Simulation summary

Rb2CuAgHfTe4 (C222) / HSE / calculated E$_{gap}$: 2.1 eV
HfTiMnRh(110) surface (P4mm), thickness t = 4.4 Å / r²SCAN+rVV10 (remark: doubtful) / total magnetic moment per atom: 0.5 μB per atom
CrAl$_{12}$(001) surface (Im$\bar{3}$), thickness t = 7.5 Å / rVV10 (remark: doubtful) / spin polarisation of the electronic states near the Fermi level: -13.79 %
ordered InP$_{0.625}$As$_{0.375}$ (P3m1), Si-for-P substitution (SiP) (site 5 of 5), 1-in-15 replacement / r²SCAN / a-axis lattice constant: 4.221 angstrom / c-axis lattice parameter: 27.81 angstrom / mean dopant–neighbour distance over the 4 closest atoms: 2.563 angstrom / change in average atomic volume: 0.307 %
FePt2Ni (I-4m2), (100) surface, 5.6 Å film / PET-OMat-S (machine-learned potential) / specific surface energy: 2.1 J m⁻²
Rh$_5$Ni(110) surface (P4/mmm), thickness t = 5.7 Å / HSE12 (remark: doubtful: it includes the strain energy of another functional's geometry) / specific surface energy: 2.6 J m⁻²
TiNb$_2$Ru$_6$Al$_3$ (I4/mmm), neutral vacant Ru site (VRu) (next to 4 Al, 2 Nb and 2 Ti), cell size N$_{atoms}$ = 24 / GGA-PBEsol / density of electronic states g(E) within roughly 0.4 eV on either side of the Fermi level: 0.379 states/eV per atom
Cs$_2$InBr$_3$Cl$_2$ (Cm) / r²SCAN / m$_e$*: 0.59 m₀
PuSi (Pnma), Ge-for-Si substitution (GeSi), Ge doping level: 12.5% / GGA-PBEsol / density of electronic states g(E) within roughly 0.4 eV on either side of the Fermi level: 2.738 states/eV per atom / spin polarisation of the electronic states near the Fermi level: 82.25 % / total magnetization of the cell: 46.18 μB / largest on-site spin moment: 4.962 μB
RhNiCuGa(110) surface (F$\bar{4}$3m), thickness t = 10.2 Å / optB88-vdW / density of electronic states g(E) within roughly 0.2 eV on either side of the Fermi level: 0.630 states/eV per atom
Zr2TiMoSe8 (C2/m), sheet, 2 layers / OFR2 / E$_{vac}$ − E$_F$: 5.2 eV
VNbO$_4$ (C2/m) / r²SCAN / volume: 13 Å^3/atom
TiSnS4 (P3m1), neutral S-on-Sn antisite (site 2 of 2), 36-atom cell, from the pure elements / vdW-DF-cx (remark: doubtful: it includes the strain energy of another functional's geometry) / E$_f$: 1.7 eV
TiCrIr6 (P-6m2), Fe replacing Ir (Fe_Ir) (site 2 of 2), site fraction 1/18 / HSE (remark: doubtful) / energy of substitution: -1.1 eV
okayamalite (Ca$_2$B$_2$SiO$_7$), (100)-oriented surface, thickness t = 10.6 Å / DFT-LDA / VBM depth below vacuum: 6.3 eV
Mg2Cd2S3Te (P3m1), Sb substituting for Te, 1 in 4 / BEEF-vdW / energy of substitution: 1.2 eV
MgPb$_2$SSe$_2$ (P3m1) / r²SCAN / heat of formation: -0.9 eV/atom
Y$_3$Ru$_2$Al$_9$ (Immm), neutral vacant Y site (VY) (17-fold site), cell size N$_{atoms}$ = 42 / BEEF-vdW / density of electronic states g(E) within roughly 0.4 eV on either side of the Fermi level: 0.481 states/eV per atom
Cs2MgCdP2 (P-4m2), neutral F interstitial, 24-atom cell, from the pure elements / GGA-PBEsol / E$_f$: -3.3 eV
YMnGe (P4/nmm) / GGA-PBEsol / C$_{13}$: 65.68 GPa / C$_{33}$: 132.0 GPa / C$_{44}$: 61.57 GPa / largest on-site spin moment: 2.150 μB / Hill-averaged Poisson ratio: 0.253 / longitudinal sound speed in the polycrystalline material: 5.181 km/s
ordered Cs$_{0.5}$Rb$_{0.5}$Na$_2$As$_{0.75}$P$_{0.25}$ (Fmm2) / r²SCAN (remark: doubtful) / harmonic mean of the directional hole effective masses: 1.171 m₀
CaMgGe (P4/nmm), neutral native Ge interstitial (Ge$_{i}$), 48 atoms per supercell, pure elements as reference / HSE (remark: doubtful: it includes the strain energy of another functional's geometry) / E$_f$: 1.7 eV
ordered Hf$_{0.75}$Ti$_{0.25}$Se$_2$ (R$\bar{3}$m), atomically thin sheet, 2-layer-thick film / HSE06+D3 / cleaving energy: 0.2 J m⁻²
ordered Sn$_{0.25}$Si$_{0.25}$Ge$_{0.5}$ (Pmm2), neutral vacant Ge site (VGe) (site 3 of 6), cell size N$_{atoms}$ = 32 / AM05 (remark: doubtful) / total magnetization of the cell: 0.002 μB